Computed values

crystal & space group & case & theory & remark & result \\
\hline
Co$_{2}$NiGa$_{3}$ & P4/mmm & (110) slab, 5.9 Å thick layer & DFT-HSE06 & doubtful: it includes the strain energy of another functional's geometry & γ$_{surf}$ 1.77 J/m^2 \\
kesterite copper zinc germanium sulfide & I$\bar{4}$ & $\mathrm{Ni_{Cu}}$ defect (site 2 of 2), dopant: Ni, 12.5% & DFT-PBEsol & - & net spin magnetic moment per cell 1 μ_B; maximum local spin moment 0.605 μ_B \\
barium monosilicide & Pnma & (010) slab, 8.1 Å thick layer & DFT-r2SCAN & - & mean density of states in a window of roughly ±0.2 eV centred on E$_{F}$ 1.028 states/eV per atom \\
anti-ReO3 copper nitride & - & $\mathrm{Mo_{Cu}}$ defect, sublattice concentration 1/24 & DFT-r2SCAN & doubtful: the moment doesn't fit the electron count, so bands are partly filled on this k-mesh & net spin magnetic moment per cell 1.146 μ_B; maximum local spin moment 0.569 μ_B \\
PdAgSn2 & - & (11-20) film, about 10 Å thick, with Ga for the outermost Sn & HSEsol & - & WF 4.24 eV \\
PbCd$_{5}$S$_{3}$Te$_{3}$ & Cm & neutral $\mathrm{S_{Te}}$ defect (next to 4 Cd), simulation box of 36 atoms & GW (G₀W₀@PBEsol) & - & theoretical width of the largest electronic gap close to E$_{F}$ 1.507 eV; theoretical ε(lowest unoccupied) − ε(highest occupied) 1.507 eV \\
Co$_{2}$Ni$_{7}$ & P$\bar{3}$1m & (11$\bar{2}$0) slab, 8.5 Å thick layer & DFT-HSE06 & doubtful: the run may have ended in a false, metastable or unconverged electronic or spin state & mean density of states in a window of roughly ±0.2 eV centred on E$_{F}$ 0.168 states/eV per atom; spin polarization near the Fermi level 16.22 %; maximum local spin moment 2.107 μ_B \\
Na$_{2}$FeSe$_{2}$ & Ibam & neutral $\mathrm{V_{Na}}$ defect, 30-atom simulation cell, with respect to the elemental phases & vdW-DF2 & not the ground state; doubtful: it includes the strain energy of another functional's geometry & energy of formation 1.99 eV \\